DFT results

| formula | symmetry | system | method | remark | result |
|---|---|---|---|---|---|
| (2×2)-O/Ru(0001) (0.25 ML, hcp hollow) | - | C atom (in CH3Zn; bonded to 3 H and Zn) of reacted ZnMe2 (split into CH3Zn (on Ru) and CH3 (on Ru)), 0.99 nm⁻² coverage | RPBE ΔSCF on r2SCAN+rVV10 geometries | its lab check passed, but had no case like this; other products may be lower | C 1s BE (vs. EF, one-point calibration to experiment) 282.99 eV |
| MoBr₄* → MoBr₃* + Br* on Mo(110) precovered with 3.6 C₂H₅/nm² | - | periodic surface cell of 1.12 square nanometres | r2SCAN+rVV10//rev-vdW-DF2 | the same calculation in rev-vdW-DF2 missed its lab check on clean surfaces' barriers; the saddle has no imaginary mode on a rigid slab; an earlier saddle may be higher; further bonds break past the saddle | apparent activation energy relative to the gas-phase reactant -4.77 eV |
| Si0.5Ge0.5(100), with OH on each dimer's Si and H on its Ge, on alternate sides of the row | - | band of the bend of OH bonded to Si (mixed with the Si-O stretch of OH bonded to Si; motion of the slab's own bonds; 2 modes per cell) at the reacting site after the step O-H* + MoO2Cl2 → O-MoO2Cl* + HCl, 1.2 nm² cell | r2SCAN+rVV10 | one random arrangement of the alloy; the product may have lower forms | min. harmonic freq. in the band 937 cm⁻¹; harmonic wavenumber of the highest mode in the band 943 cm⁻¹ |
| initially clean (010) facet of α-phase MoO₃ with HCl adsorbed to a surface density of 0.8 × 10¹⁴ molecules/cm² | - | in-plane supercell area: 1.29 nm2 | r2SCAN+rVV10 | the slab may be too thin | mean net atomic charge (Bader) of added H with 1 Cl neighbours 0.32 e; d(H-Cl), mean for added H bonded to 1 Cl 1.283 Å |
| ZnS | F4̄3m | substitutional P on the S site at a perfect screw dislocation, Burgers vector 1/2⟨110⟩, line along ⟨110⟩, core structure: shuffle set, in the middle of a six-membered ring, one defect per 15.2 Å of line | HSE06 on r2SCAN geometries | the same calculation in r2SCAN missed its lab check in Si | defect–dislocation binding energy at EF = EV + 0.13 eV, positive for attraction 1.93 eV; defect–dislocation binding energy at EF = EV + 3.19 eV, positive for attraction 0.13 eV |
| the reaction HCOOH* → COOH* + H* on Ir(211) precovered with 1.6 acac per nm² | - | 1.82 nm² cell, acac: acetylacetonate | RPBE//rev-vdW-DF2 | not checked against measurements; the layer rearranges into a lower form than its reference; the layer has a lower arrangement that the search missed; the search may have missed a lower arrangement of the layer | reaction energy for separately adsorbed reactants and products -1.22 eV |
| product complex for the gas-phase abstraction reaction YCl₃ + SiCl₃ → YCl₂ + SiCl₄ | - | multiplicity = 2 | r2SCAN-D4//ωB97X-D3(BJ) | not checked against measurements | relative enthalpy ΔH at 298 K (isolated reactants taken as zero) -65.8 kJ/mol |
| wurtzite AlN | P63mc | Ni on Al's site, charge -2, 1 unpaired electron, no free-carrier scattering, averaged over directions | r2SCAN + T-matrix and Boltzmann transport | this method missed its lab check on dopants that give free carriers; the defect's scattering is probably a little low; leaves out scattering by the defect's spin or reorientation | lattice contribution to the thermal conductivity at room temperature with 1 × 10¹⁷ defects per cm³ 343 W m-1 K-1; lattice thermal conductivity at room temperature for a defect concentration of 1 × 10¹⁸ cm⁻³ 330 W m-1 K-1; κ_lat(300 K) at a defect concentration of 1×10¹⁹ cm⁻³ 267 W m-1 K-1; lattice heat conductivity for 1 × 10²⁰ defects per cubic centimetre at room temperature 131 W m-1 K-1; lattice thermal conductivity (LTC) with 1 × 10^21 defects/cm^3 at room temperature 44.6 W m-1 K-1 |
| adsorption structure of GeH₄ on bare, non-hydroxylated m-HfO₂(001) | - | coverage 0.95 per nm², reacted: split into GeH3 (on O) and H (on Hf), 1 Ge-H bond opened | rev-vdW-DF2//r2SCAN+rVV10 | not checked against measurements; the surface is metastable, as it has a lower form; other products may be lower | energy change on reactive adsorption of the gas-phase molecule (negative if exothermic) -0.76 eV |
| (101) surface of α-cristobalite SiO₂ with 4.9 Q³ silanols/nm² | - | band of the O-H stretch of OH bonded to Ge (one mode per cell) at the reacting site before the step Ge-O-H* + Hf(NMe2)4 → Ge-O-Hf(NMe2)3* + HNMe2 (earlier: GeCl4 binds at O-H and loses Cl as HCl, then H2O replaces the grafted group's Cl with OH, releasing HCl (three times)), slab model with a cell area of 1.6 nm² | r2SCAN+rVV10 | such values missed their lab check in r2SCAN+rVV10 | vibrational frequency in the harmonic approximation 3801 cm⁻¹; anharmonic wavenumber estimated from a Morse potential 3617 cm⁻¹; harmonic freq. (deuterated, H → D) 2767 cm⁻¹ |
| CaMgSi₂O₆ with an amorphous structure | - | reaction Mg-O + NH3 → Mg-NH2 + H-O of one molecule with one Mg-O bond, at one 2.01 Å bond picked for a low transition state, with the attacked Mg bonded to 4 O, and the leaving O to 1 Si, 2 Mg and 1 Ca at angles of 87°, 113° and 126° to the bond, with the molecule beside it, before it reacts | r2SCAN+rVV10 | a learned potential made the glass; other bonds change too | internuclear distance r between the attacked magnesium and the leaving oxygen 2.06 Å; separation between the Mg under attack and the incoming molecule's N 2.25 Å; distance between the N of the molecule and the transferred H 1.02 Å; d(O_leaving–H_transferred) 3.71 Å |
| amorphous In-Ga-Zn oxide (In:Ga:Zn = 10:1:1) | - | O atom (bonded to 3 In and 1 Ga at 1.90 to 2.29 Å), defect-free, quenched sample 5 | LAK on r2SCAN geometries | such values missed their lab check; a learned potential made the glass | C_Q(¹⁷O) -1.51 MHz |
| HfSiO₄ | I4₁/amd | B substitutional on Si neighboring an Y substitutional on Hf, energetically preferred configuration in each charge state | r2SCAN | not checked against measurements | lowest principal elastic dipole moment at charge 0 (positive sign: defect expands the lattice) 4.7 eV; second-largest principal component of the elastic dipole tensor for charge state 0 (positive if the defect expands the lattice) 8.2 eV; elastic dipole tensor, max. principal value (q = 0, > 0 for expansion) 11.6 eV |
| diamond (C) | - | substitutional Al impurity neighboring a substitutional Be impurity, charge +1, spin 1, about C3v symmetry, nucleus: C with 4 C at 1.50 to 1.55 Å, 1.5 Å from the atom with the most spin, mean of 3 alike | r2SCAN on HSE06 geometries | in a test radical the isotropic part was over 25% off the all-electron value | ¹³C Fermi contact term a -5.37 MHz; ¹³C anisotropic hyperfine parameter b (A∥ = a + 2b) 0.81 MHz |
| ordered Hf₀.₅Zr₀.₅O₂ | Pc | Mg substitutional on Hf neighboring a Ta substitutional on Hf, chemically ordered alloy, most stable configuration at every charge state | HSE06 | not checked against measurements | ΔEf (q = -1, EF = E_VBM) at a hydrostatic volume change ΔV/V0 = -1.5% -42 meV; ΔEf (q = -1, EF = E_VBM) at a hydrostatic volume change ΔV/V0 = +1.5% 30 meV; change in defect formation energy at -2% biaxial strain in the (001) plane for charge state -1, with the Fermi level at the VBM -162 meV; change in defect formation energy at +2% biaxial strain in the (001) plane for charge state -1, with the Fermi level at the VBM 35 meV; ΔEf (q = -1, EF = E_VBM) at -1% strain under uniaxial stress along [100] -32 meV; ΔEf (q = -1, EF = E_VBM) at +1% strain under uniaxial stress along [100] 18 meV |
| a shorted capacitor of polar (Pca21) HfO2 (001) between Si-ended MoSi2(001) electrodes | - | 8 cation planes thick, tetragonal MoSi2 strained to fit the film, abrupt single-domain model, polarization counted from cubic fluorite, polarized from bottom to top, with one O moved from the film's outermost layer into the electrode at the top interface, one per 52 Å², neutral cell, planes counted from the interface that the polarization points away from | r2SCAN+rVV10 | not checked against measurements | out-of-plane polar shift between the cation and anion sublattices at cation layer 2 0.29 Å; out-of-plane polar shift between the cation and anion sublattices at cation layer 3 0.30 Å; out-of-plane polar shift between the cation and anion sublattices at cation layer 4 0.30 Å; out-of-plane polar shift between the cation and anion sublattices at cation layer 5 0.30 Å; out-of-plane polar shift between the cation and anion sublattices at cation layer 6 0.31 Å; out-of-plane polar shift between the cation and anion sublattices at cation layer 7 0.31 Å |
| gas-phase dissociative electron attachment e⁻ + ScCp2(SH) → ScCp2⁻ + SH | - | - | PBE0-D3(BJ)//ωB97X-D3(BJ) | not checked against measurements; a ground state's spin is unsure | 0 K thermochemical limit for the reaction 3.70 eV |
| Si₂N₂O with an amorphous structure | - | reaction Si-O + H2S → Si-SH + H-O of one molecule with one Si-O bond, for one representative 1.64 Å Si–O bond, attacked Si coordinated by 1 O and 3 N, leaving O by 2 Si, Si–O–Si angle 133° | PBE0-D3(BJ) on r2SCAN+rVV10 geometries | barely checked against measurements; a learned potential made the glass; other bonds change too; probably about 0.2 eV too low, to judge by coupled cluster on molecules; includes the molecule's move from another atom, where it may react more easily; the attacked bond doesn't fully break | Ea (from the molecule's lowest state next to the bond) 2.14 eV |
| transition state of the gas-phase ligand exchange SiH2I2 + Al(N(CH3)2)3 → SiHI2N(CH3)2 + AlH(N(CH3)2)2 | - | singlet reaction channel | ωB97X-D3(BJ) | - | r_Al–H (forming bond) 2.03 Å; MBO of the forming Al–H bond 0.19 |
| gas-phase dissociative ionization e⁻ + BCl2(hmds) → BCl(hmds)⁺ + Cl + 2 e⁻ | - | hmds: bis(trimethylsilyl)amido | B2GP-PLYP-D3(BJ)//ωB97X-D3(BJ) | not checked against measurements | 0 K thermochemical limit for the reaction 10.19 eV |
| wurtzite AlN with Zn on 16.7% of the cation sites and Zr on 16.7% of the cation sites | - | (0001) film at +2% biaxial strain, one quasi-random Al32Zn8Zr8N48 cell, lowest unconstrained path found for polarization reversal in 48 formula units | LDA | not checked against measurements | polarisation switching barrier 61.5 meV per formula unit |
| amorphous gallium zinc oxide with an atomic Ga:Zn ratio of 5:1 | - | Zn atom (bonded to 4 O; 3.04 Å from the defect) at interstitial H (charge +1; as a hydroxyl; nearest metals Ga at 2.4 Å, Ga at 2.5 Å, Ga at 2.5 Å, Zn at 3.0 Å and Ga at 3.1 Å) | HSE06 on r2SCAN geometries | such values missed their lab check; a learned potential made the glass | QCC C_Q for Zn-67 16.4 MHz |
| Si | - | substitutional As impurity neighboring interstitial Si, net spin moment: 1 μB for charge +2, 0 μB for charge +1, metastable defect configuration for charge +1 | DD-r2SCAN | one charge is never the lowest (negative U); it has rearranged away from the named sites; the pair isn't bound at some charges; such values missed their lab check | Eem^vert (e⁻ capture, initial q = +2) 0.59 eV; E_abs for electron photoemission to the conduction band from q = +1 (vertical) 1.08 eV; Eem for hole capture at q = +1 (vertical, if radiative) 0.07 eV; vertical hole photoionization energy of the defect in charge state +2 0.55 eV |
| wurtzite BeO | P6₃mc | B substitutional on Be neighboring a Li substitutional on Be, defect charge of 0 | r2SCAN | such values missed their lab check | initial-state O 1s core-level binding energy shift relative to the pristine crystal for an atom 3.0 Å from the defect center (higher value of 2 inequivalent site types at that distance) -0.05 eV |
| GaN | - | Fe substitutional on Ga neighboring the N vacancy, μ_tot(q = +1) = 5 μB, μ_tot(q = 0) = 4 μB | HSE06 | - | generalized coordinate change ΔQ, charge states +1/0 1.61 amu^½ Å; largest single-atom relaxation between charge states +1 and 0 0.13 Å |
| rutile (TiO₂) | - | Pd substitutional on Ti, charge -1, spin 1/2, about D2h symmetry, nucleus: Ti with 6 O at 1.87 to 2.00 Å, 3.58 Å from the atom with the most spin, mean of 4 alike | r2SCAN on HSE06 geometries | not checked against measurements | ⁴⁷Ti quadrupolar coupling constant -27.5 MHz |
| NiSi(010) (clean surface, Pnma indexing, b = shortest axis) | - | Ge atom (bonded to 4 Cl, and to Si of the surface) of intact adsorbed GeCl4, 0.89 nm⁻² coverage | r2SCAN ΔSCF on r2SCAN+rVV10 geometries | its lab check passed, but had no case like this; the thin slab distorts; the surface is metastable, as it has a lower form; partly dissociated, with a bond stretched by over 18%; a 3p hole stands in for the 3d one; at best metastable, as a reacted form is lower | Ge 3d5/2 BE (vs. EF, one-point calibration to experiment) 30.44 eV |
| GaAs | - | Mo substitutional on Ga, μ_tot(q = +1) = 2 μB, μ_tot(q = 0) = 1 μB | HSE06 | the spin is unsure; such energies were too low in their lab check | Eem^vert (e⁻ capture, initial q = +1) 0.48 eV; E_abs for electron photoemission to the conduction band from q = 0 (vertical) 0.63 eV; Eem for hole capture at q = 0 (vertical, if radiative) 0.72 eV; vertical hole photoionization energy of the defect in charge state +1 0.87 eV |
| low-density amorphous InGaZnO₄ (5.53 g/cm³) | - | In atom (neighbours O at 2.07, 2.12, 2.18 and 2.34 Å; nearest metal Ga at 3.28 Å; 2.12 Å from the defect) with the most spin in its sphere at an O vacancy with one H 2.6 Å away (charge 0; as H on metal; the missing O was bonded to 4 In; the metals nearest to the vacant site are In at 2.1 Å, In at 2.2 Å, In at 2.6 Å, In at 2.7 Å and Ga at 3.6 Å) | r2SCAN | not checked against measurements; a learned potential made the glass; this method's Ga and In couplings were 30 to 70% too small in two measured radicals; the isotropic part lacks core polarization; this form is never the stable one in HSE06 | ¹¹⁵In isotropic hyperfine coupling constant 2727 MHz; ¹¹⁵In hyperfine interaction along the principal axis of weakest coupling 2638 MHz; principal value of A(¹¹⁵In) with the second-largest magnitude 2642 MHz; principal ¹¹⁵In hyperfine coupling constant of greatest magnitude 2902 MHz |
| bulk InF3 | R-3c | etch reaction InF3(s) + NMe3(g) → InF3(NMe3)(g) | r2SCAN+rVV10 | - | energy of the overall reaction per atom removed 1.86 eV |
| Nb | - | diffusion of the In_Nb-V_Nb complex, path: the lowest for long-range travel | r2SCAN | a rival form or path lies close; the same calculation in PBEsol missed its lab check | activation volume for migration (positive when the barrier increases with pressure) 0.0 Å3; dE_m/dε for in-plane biaxial strain, (110) plane (ε > 0 in tension, min. over orientations) -84 meV/%; biaxial strain sensitivity of the activation energy for migration, (110) plane, tension positive, signed maximum over orientations 54 meV/%; (∂Em/∂ε)_min over orientations, uniaxial stress along [100], tension positive -28 meV/%; largest (most positive) strain coefficient of the migration energy among orientations, under uniaxial tension along [100] 14 meV/% |
| GaF₃(011̄2) with an extra GaF₃ formula unit | - | reaction Ga(NMe2)2* + F* → GaF(NMe2)2(g) at the added Ga atom (originally bonded to 6 F), in-plane supercell area: 2.01 nm2 | r2SCAN+rVV10 | not checked against measurements; a state may be metastable | E_des of the etch product 4.41 eV |